First-principles data

Task: estimate the vdW-DF-C09 result for Nb5W3Se8S8 in P1 (remark: doubtful: it includes the strain energy of another functional's geometry).
Answer: energy of mixing ΔE_mix (reference states: WSeS and NbSeS, both in space group C2/m) 8.454 meV per atom